Li2CaMgF6 in R3, rhombohedral by SevenNet-l3i5 (machine-learned potential) → G_VRH 30.98 GPa, Young's modulus (Voigt–Reuss–Hill average) 77.31 GPa, C11 100.8 GPa, C12 36.63 GPa, C13 28.34 GPa, C33 76.90 GPa
Pd3In in Fm-3m, on the lattice of Pd3Al by SCAN+rVV10 → calculated band gap 0.0 eV
Mg3Pd4Ga2 in P-3m1, trigonal, ε_biax = +2.4% in the (0001) plane by SOGGA (remark: doubtful) → strain energy 12.78 meV/atom
TaRuCu2 in Pmmn by SevenNet-l3i5 (machine-learned potential) → lowest optical phonon frequency at Γ (imaginary shown as negative) 55.56 cm⁻¹
NiPt2Cu4 in R3m, rhombohedral by EAM (force field) (remark: without LO-TO splitting) → top zone-centre optical mode 272 cm⁻¹
MgY2Ag in Fm-3m, cubic by r2SCAN → E_form -0.2 eV atom⁻¹
W2Ir3Co3 in Pm, monoclinic by AM05 → DOS near EF (about ±0.2 eV) 0.893 states/eV per atom, spin polarisation of the electronic states near the Fermi level 3.63 %, largest atomic spin magnetic moment 0.225 μ_B
Al6N4PAs in P3m1, trigonal, same cell size and shape as Ga6N4PAs by N12 → DOS near EF (about ±0.4 eV) 0.123 states/eV per atom
Ti2Mo2CN in Imm2, orthorhombic, ε_biax = -1.5% in the (100) plane by SCAN → calculated band gap 0.0 eV
Ca4PtAg in C2/c, monoclinic by rMS-RPBEl (remark: doubtful: it includes the strain energy of another functional's geometry) → E_form -0.4 eV atom⁻¹
LuAg4 in I4/m, tetragonal by BEEF-vdW → E_form -0.2 eV atom⁻¹
Mn2IrCo2PtAl2 in P-4m2, tetragonal by AM05 → atomic volume 13 A^3/atom